Simulation summary

Task: estimate the LDA result for perovskite-type SrTiO3 in which zirconium replaces 1 of the titanium atoms in 4 formula units ((111) film clamped to the lattice of SrRuO3, space group P1, pseudocubic axes a ≤ b ≤ c) (remark: not checked against measurements; for one orientation of the dopants).
Answer: lattice constant a 3.870 Å, lattice constant b 3.885 Å, lattice constant c 3.918 Å, volume per formula unit 58.89 Å³, mean bond angle at the anions that join octahedra 165.2 degrees and largest deviation of a cell angle from 90° 1.1 degrees

Task: estimate the HISS result for V_O near the a-Al2O3/a-SiO2 interface (0.9 Å into the amorphous SiO2 from interface 1, total charge 0, reaction: Si-Si + H2 → Si-H + H-Si) (remark: one path at one site in one model; not checked against measurements).
Answer: forward barrier 2.85 eV, reverse barrier 2.02 eV and reaction energy (final less initial state) 0.83 eV

Q: What does transition-state theory on ωB97M-V//r2SCAN+rVV10 give for the reaction Mo(NtBu)2(NMe2)* + H2 → MoH(NtBu)(NHtBu)(NMe2)* on amorphous Al2O3 with 7.2 OH per nm², carrying the product of O-H* + Mo(NtBu)2(NMe2)2 → O-Mo(NtBu)2(NMe2)* + HNMe2 (2.22 nm² cell, gas at 10 Pa) (remark: not checked against measurements; one patch of a glass that a learned potential made; the precursor's own reaction is doubtful; the product can fall back, so it assumes a further step that takes 1 s; the slab has a lower form; with estimated vibrations)?
A: The log10 of the net rate per site in s⁻¹, ignoring competing reactions (150 °C) is -17.7, the log10 of the net rate per site in s⁻¹, ignoring competing reactions (250 °C) is -13.8, the log10 of the net rate per site in s⁻¹, ignoring competing reactions (350 °C) is -11.7 and the log10 of the net rate per site in s⁻¹, ignoring competing reactions (450 °C) is -11.5.

Task: estimate the r2SCAN with HSE06 band edges result for the point defect Ti_i in zinc-blende ZnSe in No. 216 (remark: a lower state may be missing).
Answer: zero phonon line (hole capture at charge +1) 1.42 eV, relaxation energy (hole capture at charge +1) 0.28 eV, mean phonon energy (hole capture at charge +1) 24 meV, lower bound on the Huang Rhys factor (hole capture at charge +1) 11.4, classical barrier to nonradiative capture (hole capture at charge +1) 1.18 eV and emission width at 300 K (hole capture at charge +1) 0.29 eV

Q: What does ωB97M-V/SMD//B3LYP-D4 with no outer waters give for the aqueous conversion of [Ga(C2H3O2)(H2O)5]²⁺ (octahedral, singlet, ligand bound by 1 carboxyl O) to [Ga(C2H3O2)(H2O)4]²⁺ (octahedral, singlet, ligand bound by 2 carboxyl O) (balanced by liquid water; ligand, in any protonation state: acetate) (remark: not checked against measurements)?
A: The standard Gibbs energy change at 25 °C is 12.6 kJ/mol.

Q: What does rev-vdW-DF2//r2SCAN+rVV10 give for the reaction AlMe3 → C3H8Al* + H* (by C-H scission; AlMe3 = trimethylaluminium) at a full inhibitor layer of acetic acid (bound by AcOH → C2H3O2* + ½ H2; 7.6 per nm²) on clean (0001) surface of ruthenium (surface cell area 1.57 nm²) (remark: not checked against measurements; from a constrained structure, not a true saddle; the inhibitors move aside, over an unknown barrier)?
A: The transition-state energy (relative to the separated reactants) is 2.60 eV, the activation barrier (from the adsorbed state) is 3.22 eV and the shift of the transition-state energy by the inhibitor (inhibited less uninhibited surface, each at its best site) is 3.89 eV.

Q: What does r2SCAN+rVV10 give for one Kr atom in H-free amorphous silicon oxycarbide with 9 at.% C (Si42C10O64 model) (at the saddle point of the hop through one cell's limiting aperture, a ring window of 9 Si and 9 O atoms, centered 2.46 Å from the closest atom of the undeformed glass, nearest contact Kr–O 2.66 Å) (remark: the glass is a bond-switching model)?
A: The Bader charge of Kr is 0.02 e, the largest displacement of an atom of the glass is 0.35 Å and the strain energy of the glass is 0.37 eV.

Task: estimate the LAK on r2SCAN geometries result for an In atom (with a share of the trapped electrons; neighbours O at 2.03, 2.14, 2.29 and 2.37 Å; nearest metal In at 2.76 Å; 2.09 Å from the defect) at an O vacancy (charge 0; the missing O was bonded to 2 In and 2 Zn; nearest metals In at 2.1 Å, In at 2.1 Å, Zn at 2.5 Å, Zn at 2.6 Å and Ga at 3.7 Å) in low-density amorphous structure of InGaZnO4 at 5.24 grams per cubic centimetre (remark: such values missed their lab check, which had only other elements; a learned potential made the glass; includes a lasting rearrangement of the glass).
Answer: quadrupole coupling C_Q of ¹¹⁵In -328 MHz and field-gradient asymmetry η 0.56

Q: What does RPBE//rev-vdW-DF2 give for the reaction AlHCl* → AlH* + Cl* on Al/Co-terminated CoAl(110) (remark: this method puts whole depositions too far uphill)?
A: The reaction energy (each species adsorbed separately) is 0.86 eV.

Task: estimate the r2SCAN+rVV10 result for wurtzite AlN with Li on 4.17% of the cation sites and Ti on 8.33% of the cation sites (stress-free, one quasi-random Al42Ti4Li2N48 cell) (remark: this method missed its lab check).
Answer: optical permittivity perpendicular to c 4.56 and optical permittivity along c 4.82

Task: estimate the HSE06 on r2SCAN geometries result for an H atom (neighbours Zn at 1.69 Å (which has 3 O), Zn at 1.72 Å (4 O); nearest O at 2.54 and 2.59 Å) at interstitial H (charge -1; as H on metal; nearest metals Zn at 1.7 Å, Zn at 1.7 Å, Zn at 2.6 Å, Ga at 2.6 Å and Zn at 3.4 Å) in amorphous Ga-Zn oxide (Ga:Zn = 1:2) (remark: such values missed their lab check, which had only other elements; a learned potential made the glass; usually not the lowest form at this charge).
Answer: quadrupole coupling C_Q of ²H -0.042 MHz and field-gradient asymmetry η 0.65

Q: What does r2SCAN give for a Ga atom (bonded to 4 O; 3.95 Å from the defect) at an O vacancy (charge +2; the missing O was bonded to 2 Ga and 1 Zn; nearest metals Zn at 1.9 Å, Ga at 2.2 Å, Zn at 2.5 Å, Zn at 2.6 Å and Ga at 2.9 Å) in a-In–Ga–Zn–O with cation ratio In:Ga:Zn = 1:1:2 (remark: not checked against measurements; a learned potential made the glass; includes a lasting rearrangement of the glass; without the cell's charged background, about 0.2 eV higher per unit of positive charge; with the core hole its sign may differ)?
A: The initial-state Ga 1s binding-energy shift (relative to its element's mean in the defect-free film) is 0.02 eV and the initial-state Ga 1s binding-energy shift (relative to the same atom without the defect) is 0.20 eV.

Task: estimate the r2SCAN+rVV10 result for Sb single atom + V_S(top) in free-standing 1T-SnS2 monolayer (remark: not checked against measurements).
Answer: barrier to pass through the sheet from where it lands (from above) 2.37 eV and barrier to pass through the sheet from where it lands (from below) 1.63 eV

Task: estimate the PBEsol ΔSCF on r2SCAN+rVV10 geometries result for an O atom (in CH2O; bonded to C, and to Si of the surface; accepting an H bond from N) of reacted HCHO (turned into CH4NO (with NH2 from the slab, on Si)) on NH2/NH-terminated β-Si3N4(0001) with 6.0 NH2 nm⁻² and 6.0 NH nm⁻² (surface concentration Γ = 0.67 nm⁻²) (remark: its lab check passed, but had no case like this; other products may be lower).
Answer: core-level O 1s binding energy (from the vacuum level of the adsorbate-free surface, calibrated to one measured line) 535.64 eV

Task: estimate the RPBE on rescaled rev-vdW-DF2 geometries result for Ge in place of one Ni atom 2.1 Å below the Al/Ni-terminated NiAl(110) surface (remark: the same calculation in rev-vdW-DF2 missed its lab check on pure metals; metastable, as a structure with a displaced host atom lies lower).
Answer: substitution energy (Ge taken from solid Ge, Ni returned to ferromagnetic solid Ni) 1.88 eV and segregation energy (from the like site 4.2 Å deep, negative if this site is favored) -0.51 eV

Task: estimate the r2SCAN-D4//ωB97X-D3(BJ) result for e + NiCl2(AsH3) → AsH3 + NiCl2+ + 2e (dissociative ionization, gas phase) (remark: not checked against measurements; a ground state's spin is unsure).
Answer: thermochemical threshold energy at 0 K 12.02 eV

Task: estimate the r2SCAN+rVV10 result for the reaction TiCl4 → TiCl2* + Cl* + Cl* (in which further bonds part too) on bare Mo(110) (1.12 nm² cell) (remark: an unconfirmed saddle; the saddle may be that of another motion).
Answer: Bader charge of the reacting Mo atom at the transition state 0.01 e, Bader charge of the reacting Ti atom at the transition state 1.43 e and Bader charge of the reacting Cl atom at the transition state -0.67 e

Task: estimate the BEEF-vdW on rescaled rev-vdW-DF2 geometries result for C in place of one N atom 2.4 Å below the N-terminated ε-TaN(10-11) surface (remark: the same calculation in rev-vdW-DF2 missed its lab check on pure metals; reference state: run without spin, though it may be magnetic).
Answer: segregation energy (from the like site 4.8 Å deep, negative if this site is favored) -0.11 eV

Task: estimate the HSE06 result for P on W's site in 2H-WSe2 in P63/mmc (remark: this method missed its lab check).
Answer: highest stable charge 0.00 e and lowest stable charge -1 e

Q: What does r2SCAN give for monoclinic (P21/c) Hf0.25Zr0.75O2 with uncompensated vacancies on 6.25% of the O sites (stress-free, one quasi-random Zr24Hf8O60 cell) (remark: not checked against measurements)?
A: The energy relative to the polar Pca21 phase is -41.4 meV per formula unit.

Task: estimate the transition-state theory on ωB97M-V//r2SCAN+rVV10 result for trichloro(cyclopentadienyl)hafnium adsorbed on a-Ta2O5 with a surface OH coverage of 4.7 per nm² (in-plane cell area 1.27 nm², pressure of the gas 10 Pa) (remark: not checked against measurements; includes a surface proton's move; one patch of a glass that a learned potential made; the slab has a lower form).
Answer: log10 of the equilibrium fractional coverage by the intact molecule, ignoring reactions (250 °C) 0.0

Task: estimate the RPBE//rev-vdW-DF2 result for surface dissociation of adsorbed H2 to 2 adsorbed H atoms on the aluminum-terminated (110) facet of Al3Ta.
Answer: activation barrier from the adsorbed reactant 1.08 eV and energy of the transition state relative to the gas-phase reactant 1.09 eV

Task: estimate the HSE06 result for a dangling bond on an As atom back-bonded to one As, one Ga and one In, near the interface between Al2O3 and In0.5Ga0.5As(001) terminated by As (0.9 Å beneath the top (001) surface of In0.5Ga0.5As, As-terminated, in contact with Al2O3, interface 1) (remark: one site in one model; one charge is only metastable; the carrier is trapped on other atoms nearby; this method failed its lab check on Si and SiC).
Answer: transition level above valence band of In0.5Ga0.5As (+1/0) -0.33 eV, transition level below conduction band of In0.5Ga0.5As (+1/0) 0.85 eV, transition level above valence band of amorphous Al2O3 (+1/0) 3.74 eV and transition level below conduction band of amorphous Al2O3 (+1/0) 1.70 eV

Task: estimate the PBEsol result for Rh self-diffusion along the Σ7 (321)[-111] symmetric tilt grain boundary in fcc Rh (remark: the same calculation in r2SCAN missed its lab check).
Answer: formation energy of the Rh vacancy 1.14 eV and formation energy of the Rh self-interstitial 1.87 eV

Task: estimate the PBEsol + Landauer transport result for the asymmetric 48.9° grain boundary (1 -4 0)/(-10 -2 7) (Σ51) in bcc Nb (remark: the same calculation in r2SCAN missed its lab check; may depend on the cell's size; a form of nearly equal energy has another resistance).
Answer: specific resistance 0.712 fΩ m², mean electron reflection probability (incident from the (1 -4 0) grain) 58.4 %, mean electron reflection probability (incident from the (-10 -2 7) grain) 57.2 % and Landauer conductance per area 0.8111 ×10¹⁵ S/m²

Q: What does RPA on r2SCAN's orbitals give for an excess Na atom in non-crystalline Ta3N5 (net charge +1, mean of the cells) (remark: not checked against measurements; a learned potential made the glass; from 1 of 2 cells)?
A: The change from r2SCAN in the barrier to migrate 10 Å from its lowest site is -0.03 eV.

Task: estimate the scalar-relativistic r2SCAN result for a pair of neutral Be and La atoms in vacuum (positive sign corresponds to δ+ on La, lowest electronic state obtained).
Answer: dipole moment (0.125 Å apart) 1.79 D, dipole moment (0.15 Å apart) 2.11 D, dipole moment (0.2 Å apart) 2.15 D, dipole moment (0.25 Å apart) 2.08 D, dipole moment (0.3 Å apart) 2.03 D and dipole moment (0.35 Å apart) 1.88 D

Q: What does B3LYP-D4/C-PCM with no outer waters give for the [Cr(NH3)3(OH)(H2O)2]²⁺ complex in water (octahedral, S = 3/2)?
A: The highest harmonic wavenumber is 3810 cm-1.

Q: What does r2SCAN+rVV10 give for the point defect C_i in zinc-blende indium antimonide in No. 216?
A: The Bader charge of the C atom (defect charge +1) is -1.21 e.

Task: estimate the r2SCAN+rVV10//rev-vdW-DF2 result for the surface step NbF5* + H* ⟶ NbF4* + HF* on NbSi2(10-12) terminated by Si (remark: the same calculation in rev-vdW-DF2 missed its lab check; the saddle is only one stage's, and another may be higher; the barrier may be too low, as DFT didn't follow the whole path; DFT didn't follow the whole path).
Answer: activation barrier from the separately adsorbed reactants 1.98 eV

Task: estimate the r2SCAN on r2SCAN+rVV10 geometries result for a slab model of the monoclinic HfO2 (010) surface (P21/c, free-standing, 7 cation layers) (clean slab) (remark: not checked against measurements).
Answer: surface energy (mean of both faces) 1.59 J/m², energy relative to the bulk monoclinic (P21/c) phase 374.4 meV per cation and magnitude of the difference between its faces' vacuum levels 0.00 eV

Task: estimate the r2SCAN result for H interstitial in amorphous In-Ga-Zn-O (In:Ga:Zn = 1:3:6) (hydroxyl on Ga and Zn (O–metal distances 1.86 and 1.92 Å in that order), charge +1, closest O to H outside the hydroxyl at 1.65 Å) (remark: a learned potential made the glass; this method's wavenumbers just missed their lab check).
Answer: harmonic O-H stretch wavenumber 2924 cm-1, O-H bond length 1.005 Å and Bader charge of H 0.63 e